HfZrN2 (space group P4/mmm) (on the lattice of HfZrC2) was studied in PBEsol, where its mean distance to the nearest neighbour equals 2.319 Å and its mean distance from the N site to its 6 nearest neighbours equals 2.319 Å. cubic Ba2Cl3F (space group Pn-3m) was studied in PBEsol, where its hole mass (harmonic mean over directions) equals 1.254 m_e and its highest zone-centre vibration of the computed cell equals 209.0 cm⁻¹.